rhombohedral barium cyanamide was studied in r2SCAN shifted to the HSE06 gap, where its no(589 nm) equals 1.75 and its refractive index for 589 nm light polarised parallel to the c-axis equals 2.09.
C4H6O4 (P21/c) was studied in r2SCAN+rVV10 shifted to the HSE06 gap, where its refractive index for 589 nm light polarised at an angle of 46° to the a-axis equals 1.54, its principal index of refraction at λ = 589 nm with vibration direction 41° from c equals 1.64 and its refractive index nb at 589 nm equals 1.66.